First-principles data

r2SCAN run on cubic Al20Ti2Sr (space group No. 227) finished: magnetization M = 0.00 μB per atom
r2SCAN run on monoclinic MoWC (space group No. 14) finished: elastic shear modulus = 167 GPa, Young's modulus E = 428 GPa
r2SCAN run on Sc4Hf3Zr2C6N2HF (space group R3m) finished: elastic shear modulus = 120 GPa, Young's modulus E = 285 GPa
r2SCAN run on rhombohedral Pt28Ni9 (space group No. 148) finished: E_form = 0.03 eV/atom
r2SCAN run on orthorhombic CaSrSi (space group No. 62) finished: magnetization M = 0.00 μB per atom
r²SCAN+D4 run on orthorhombic TiAsTe4 (space group No. 36) finished: E_form = -0.34 eV/atom
HSE06 run on rhombohedral VAlO3 (space group No. 161) finished: atomic volume = 9.3 Å³ per atom
r²SCAN+D4 run on TaSe3 (space group P21/m), (100) surface finished: surface energy γ = 0.26 J/m^2
derived from HSE06, and from a hydrogen-like model (on r²SCAN+rVV10's band mass), and from the study of a defect (r²SCAN+rVV10, against HSE06's band edges) run on InAlN2 (space group P1), Zr on Al's site finished: charged-defect formation energy of ionized zirconium (Fermi energy at the CBM) = 0.15 eV
r2SCAN run on trigonal Sc6K2Se6S3 (space group No. 162) finished: atomic volume = 24.2 Å³ per atom
r2SCAN run on rhombohedral Nb2Be7Li2O11 (space group No. 160) finished: density = 4.20 g cm⁻³, E_compound − E_competing phases = 49 meV per atom, cohesive energy (E_coh) = 6.15 eV/atom
HSE06 run on cubic lithium gallium nitride (space group No. 206) finished: calculated electronic band gap = 3.74 eV [lab value: optical gap = 4.15 eV (Li3AlN2 type, 298 K, optical absorbance and photoacoustic)]